Computed values

Calculations on the reaction O-H* + ZnEt2 → O-ZnEt* + C2H6 (ZnEt2 = diethylzinc) at a full inhibitor layer of butanethiol (bound by BuSH + OH* → C4H9S* + H2O; 3.3 per nm²), less one molecule per cell, on amorphous HfO2 surface with an OH density of 6.7 nm⁻² (supercell area 1.19 nm², p_gas = 10 Pa) with transition-state theory on ωB97M-V//r2SCAN+rVV10 (remark: not checked against measurements; one patch of a glass that a learned potential made; with estimated vibrations) yield an Arrhenius parameter E_a for the rate constant from the adsorbed state at 250 °C of 0.62 eV, a lg(k/s⁻¹) for the reaction starting from the adsorbed state, 250 °C of 6.1, a decadic logarithm of the reverse reaction rate constant, k in s⁻¹, at 250 °C of -6.1, an Arrhenius activation energy for desorption of the gaseous product at 250 °C of 0.36 eV, a 250 °C desorption rate constant of the gaseous product, as log10(k/s⁻¹) of 11.2 and a lg of the reactive collision probability at the surface at 250 °C of -4.2.